Calculated properties

At the HSE06 level, AgAuCu2Sn8 [I4/mmm] shows a D(E) averaged from about 0.4 eV below to about 0.4 eV above EF of 0.386 states/eV per atom. According to MS-B86bl, AlAu2Cu9 [P-3m1] has a D(E) averaged from about 0.4 eV below to about 0.4 eV above EF of 0.306 states/eV per atom. According to r2SCAN, TaNb2Cu6In3 [Cmmm] has a D(E) averaged from about 0.4 eV below to about 0.4 eV above EF of 0.455 states/eV per atom. At the WC level, Sr2Cu3O5 [Cmmm] shows a D(E) averaged from about 0.4 eV below to about 0.4 eV above EF of 0.269 states/eV per atom. At the PBEsol level, PtPdCo3Ni [R3m] shows a D(E) averaged from about 0.4 eV below to about 0.4 eV above EF of 1.340 states/eV per atom, a spin polarization near the Fermi level of -74.86 %, a G_VRH of 86.14 GPa, a VRH-averaged elastic modulus E of 229.7 GPa, a highest Γ-point phonon frequency of the simulation cell of 398.6 1/cm and a largest atomic spin magnetic moment of 1.850 μ_B. At the LDA level, Ga5AlN4As2 [P3m1] (on the lattice of Ga5AlN4P2) shows a D(E) averaged from about 0.4 eV below to about 0.4 eV above EF of 0.115 states/eV per atom. According to HSE06, inverse spinel ferroferric oxide (at 10 GPa) has a D(E) averaged from about 0.4 eV below to about 0.4 eV above EF of 0.213 states/eV per atom and a spin polarization near the Fermi level of -100 %. At the rSCAN level, MoSi5C6 [P3m1] shows a D(E) averaged from about 0.4 eV below to about 0.4 eV above EF of 0.170 states/eV per atom.